Simulation summary

Fm-3m NaCl(100) on Pnma LaRhO3(001), fit 3
functional: r2SCAN+rVV10
interface separation energy: 0.612 J/m2
d_min (film–substrate): 2.32 Å
interfacial dipole shift: -0.387 eV